Calculated properties

rVV10 run on BSe (boron monoselenide) (space group Fmm2) finished: formation energy = -0.10 eV per atom
PBEsol+DMFT run on D022 NbAl3 (space group I4/mmm), Ge substituting for Al (site 2 of 2), 1 in 27 finished: largest lasting moment of a d shell in the paramagnet = 0.064 μB, largest instantaneous moment of a d shell = 1.700 μB
r²SCAN run on YIr2O6 (space group P-31m), (11-20) surface, 5.2 Å film (remark: not the ground state) finished: ionization potential = 5.74 eV
PBEsol run on Pb4Zr3TiO12 (PZT 75/25) (space group Cm) finished: mean electronic relative permittivity = 6.268, long-wavelength refractive index (mean over directions) = 2.504
r²SCAN run on TlBa2PCl2 (space group P-6m2), (11-20) face, 4.4 Å film finished: ionization potential = 2.98 eV
vdW-DF run on TiMoS2SeTe (space group Pm) finished: density of states within about 0.4 eV of the Fermi level = 0.574 states/eV per atom
HISS+SOC run on BiSbSe2Te (space group P21/m), sheet, 1 layer finished: electron affinity = 5.13 eV
HSE06 run on Pd3Zr (space group I4/mmm), (100) face, 5.9 Å film finished: work function = 4.20 eV
PET-OMat-S (machine-learned potential) run on Al3CuZr3Si2 (space group P31m), substitutional zinc on the aluminum site (Zn_Al), 1 in 9 finished: substitution energy = 0.23 eV
r²SCAN run on Fe2Ti3ZrAs3 (space group Amm2) finished: net magnetic moment = 0.46 μB per atom
HSE06 run on NiPdCo4 (space group P-6m2), (11-20) face, 3.8 Å film finished: theoretical band gap = 0.00 eV
BLYP run on ordered Sn0.2Si0.8 (space group Cm) finished: theoretical widest gap near the Fermi level = 0.237 eV, theoretical gap between filled and empty levels = 0.237 eV
r²SCAN run on PtCo2Hf3Ge3 (space group Amm2) finished: mean distance from Co to its 12 nearest neighbours = 2.771 Å
TM run on Y2Ge2Bi (space group P4/mbm), neutral yttrium-on-bismuth antisite (Y_Bi), 30-atom cell, from the pure elements (remark: doubtful: it includes the strain energy of another functional's geometry) finished: formation energy = -0.99 eV
evGW0@PBEsol run on Al4InP3Sb2 (space group R3m) finished: theoretical widest gap near the Fermi level = 1.014 eV, theoretical gap between filled and empty levels = 1.014 eV
HSE06 run on GaNi2GeO6 (space group R3), substitutional indium on the gallium site (In_Ga), 1 in 4 (remark: doubtful: the cells may be in different spin or electronic states, so their differences needn't come from the stated change) finished: density of states within about 0.4 eV of the Fermi level = 0.072 states/eV per atom, largest spin moment on one atom = 1.678 μB
rev-vdW-DF2 run on kermesite (antimony oxysulfide) finished: mean electron effective mass = 0.37 electron masses
r²SCAN run on Pb2GaLiO6 (space group P-31m), (10-10) face, 4.7 Å film finished: surface energy = 1.46 J/m²
PBEsol run on TiLu2MgO6 (space group P2_1/c), neutral lithium interstitial (Li_i), 40-atom cell finished: theoretical widest gap near the Fermi level = 3.377 eV, theoretical gap between filled and empty levels = 0.000 eV
PBEsol run on Sn3In (space group P6_3/mmc), (0001) face, 8.2 Å film finished: work function = 3.80 eV
PBEsol run on Gd2S3-type yttrium oxide, (001) face, 6.4 Å film finished: electron affinity = 3.81 eV [observed: Y2O3 (Ia-3): electron affinity 1.84 eV]
rev-vdW-DF2 run on hexagonal tungsten disilicide, substitutional tellurium on the tungsten site (Te_W), 1 in 9 (remark: doubtful: it includes the strain energy of another functional's geometry) finished: substitution energy = 6.18 eV
HSE06 run on Mn2VZrHf2Si4 (space group Cm) finished: formation energy = -0.34 eV per atom
r²SCAN+rVV10 run on ZnSbI (space group C2/c) finished: theoretical widest gap near the Fermi level = 0.782 eV, theoretical gap between filled and empty levels = 0.782 eV